First-principles data

We ran LDA on neutral Al on the Pd site in trigonal PdNiAl3 [P3m1] (30-atom simulation cell) and found that its density of states within about 0.4 eV of the Fermi level is 0.220 states/eV per atom.
We ran PBE on As substituting for Te in a sheet of TlGaSeTe (25% As) (remark: doubtful) and found that its work function is 4.90 eV.
We ran PBE on a neutral O-site vacancy (next to 3 Be and 1 Mg) in trigonal BeMgO2 [P3m1] (36-atom simulation cell) and found that its mean outward shift of the defect site's first shell of neighbours is 0.133 Å and its largest shift of a host atom is 0.274 Å.
When a sheet of orthorhombic BN [Fmm2] (1L) is calculated with LDA, the electron affinity is 1.56 eV. In the lab, BN (cubic, F-43m) shows an electron affinity of -0.3 eV.
When a neutral Cr-site vacancy in rhombohedral CuCrS2 [R3m] (biaxial ε∥ = +3% on (0001), 28 atoms/cell) is calculated with r²SCAN (remark: doubtful: the moment doesn't fit the electron count, so bands are partly filled on this k-mesh), the net spin moment of the cell is 15.15 μB and the largest spin moment on one atom is 2.959 μB.
We ran HSE06 on a sheet of rhombohedral CrBr3 (1L) and found that its electron affinity is 4.44 eV.
We ran r²SCANh on a neutral Al-site vacancy (site 2 of 3) in monoclinic Zn2InAl3O8 [Cm] (28-atom simulation cell) and found that its calculated widest gap near the Fermi level is 2.707 eV, its calculated gap between filled and empty levels is 0.329 eV, its net spin moment of the cell is 3 μB and its largest spin moment on one atom is 0.581 μB.
When a C11b WSi2(101) slab (film thickness 11.9 Å) is calculated with PBEsol, the density of states within about 0.2 eV of the Fermi level is 0.428 states/eV per atom.
When a hexagonal HfMoN2(11-20) slab [P-6m2] (film thickness 7.4 Å) is calculated with PBE, the density of states within about 0.2 eV of the Fermi level is 0.565 states/eV per atom.
We ran r²SCAN on a neutral Ta-site vacancy in cubic ordered Ta0.25Nb0.75 [Fm-3m] (32-atom simulation cell) and found that its density of states within about 0.4 eV of the Fermi level is 1.185 states/eV per atom.
We ran LDA on CaMn2PAs [P3m1] and found that its density of states within about 0.4 eV of the Fermi level is 0.757 states/eV per atom, its spin polarisation near the Fermi level is 0.24 % and its largest spin moment on one atom is 1.656 μB.
We ran PBEsol on neutral Ge on the C site (site 3 of 4) in monoclinic ordered Si2.5Ge0.5C2 [Cm] (30-atom simulation cell) (remark: doubtful) and found that its density of states within about 0.4 eV of the Fermi level is 0.099 states/eV per atom.
When a sheet of trigonal ordered Hf0.75Zr0.25S2 [P-3m1] (1L) is calculated with revPBE (remark: doubtful: it includes the strain energy of another functional's geometry), the formation energy is -1.54 eV per atom.
We ran PBE on trigonal Al3InGa4As8 [P3m1] and found that its volume is 24.3 Å³ per atom.
We ran SevenNet-l3i5 (machine-learned potential) on Sn3GeSi2N8 [Pm] and found that its formation energy is -0.16 eV per atom.
We ran r²SCAN on zinc blende TaC and found that its density of states within about 0.2 eV of the Fermi level is 0.314 states/eV per atom and its mean Fermi velocity is 7.703 10⁵ m/s.
We ran PBE0@PBE on a zinc blende Si0.5Ge0.5(110) slab (slab thickness 3.9 Å, H-passivated) and found that its calculated band gap is 3.54 eV. When Si0.5Ge0.5 (alloy, amorphous) is measured, the optical gap is 1.45 eV (film, hydrogenated a-Si,Ge:H, about 50 at.% Ge, glow discharge, Tauc plot).
When a sheet of alpha-PtO2 [P6_3mc] (4 layers thick) is calculated with vdW-DF-cx (remark: doubtful), the ionization potential is 6.97 eV.
We ran PBE0 on a neutral Se-on-As antisite in Tl3AsSe3 [R3m] (28-atom cell) (remark: doubtful) and found that its calculated widest gap near the Fermi level is 1.103 eV and its net spin moment of the cell is 1 μB. In experiments on undoped Tl3AsSe3 (R3m), the band gap is 1.3 eV.
When rhombohedral Li2ReCl6 [R-3] is calculated with MACE-MPA-0+D3(BJ) (machine-learned potential), the formation energy is -1.37 eV per atom.
We ran HSE06@PBE on the (001) surface of LiAlO2 [P41212] (7.8 Å film) and found that its calculated smallest direct gap is 5.455 eV.
We ran LDA on a sheet of orthorhombic GeAsSe [Pnna] (1L) and found that its ionization potential is 5.86 eV.
We ran r²SCAN+D3(BJ) on hexagonal NbW2MoSe8 [P-6m2] and found that its density of states within about 0.4 eV of the Fermi level is 0.222 states/eV per atom.
When a (101) film of SrNi2As2 (~8 Å thick, indexed on the ordered crystal's axes) is calculated with LDA, the work function is 4.63 eV.